Simulation summary

Within ωB97M-V//ωB97X-D3(BJ), gaseous PF2Br (name: bromodifluorophosphine) is found to have a P 3p character of the excess-electron orbital in the relaxed anion of 74 %, a F 2p character of the excess-electron orbital in the relaxed anion of 13 %, a Br 4p character of the excess-electron orbital in the relaxed anion of 12 % and an RMS radius of the excess-electron orbital in the relaxed anion of 1.7 Å. Within ωB97M-V//ωB97X-D3(BJ), gaseous PH2(SH) (name: (sulfanyl)phosphine) is found to have a P 3p character of the excess-electron orbital in the relaxed anion of 58 %, a S 3p character of the excess-electron orbital in the relaxed anion of 36 % and an RMS radius of the excess-electron orbital in the relaxed anion of 2.3 Å.